Li5Ca9(BO3)7F2 [#1] by DD-r²SCANH => computed bandgap 8.09 eV
LuBiMoO6 [#29] by HSE => computed bandgap 3.52 eV
SrGaSnH [#156], element: Sr by PBEsol, harmonic => lowest q = 0 optical phonon frequency ω calculated with PBEsol (imaginary frequencies given as negative) 107 cm⁻¹, highest zone-centre vibrational frequency in PBEsol neglecting LO–TO splitting 1197 cm⁻¹, lowest cell-doubling zone-boundary phonon frequency from PBEsol (imaginary frequencies given as negative) 50 cm⁻¹, most negative phonon frequency (PBEsol, 0 if no imaginary modes) 0 cm⁻¹, maximum lattice vibrational frequency at the PBEsol level 1269 cm⁻¹, average phonon frequency (PBEsol) 312 cm⁻¹
Li2AuGa [#216] by r²SCAN => magnetic moment per atom 0.00 Bohr magnetons per atom
TiCoBeAl [#216] by r²SCAN => volume 11.8 Å³ per atom
TlSe3Cl [#13] by G0W0 with spin-orbit coupling => computed bandgap 2.44 eV
TiCuGeAs [#129] by r²SCAN => crystallographic density Dx 7.09 g/cm³, energy relative to competing phases 72 meV atom⁻¹, cohesive energy (E_coh) 4.29 eV atom⁻¹, total density of states (TDOS) at EF 0.21 per eV per atom
HoZn [Pm-3m] by r²SCAN => 300 K resistivity of 8-nm-wide square nanowires calculated with the r²SCAN functional 58.8 μΩ-cm
LaNbO4 [I41/amd] by r²SCAN => magnetic moment per atom 0.00 Bohr magnetons per atom
NaMo6Se8 [#148] by r²SCAN => ΔEf -0.71 eV atom⁻¹
TlPSe2S [#71] by r²SCAN => computed bandgap 1.40 eV
K2LiCuF6 [#225] by r²SCAN => crystallographic density Dx 3.54 g/cm³, energy relative to competing phases -40 meV atom⁻¹, cohesive energy (E_coh) 3.88 eV atom⁻¹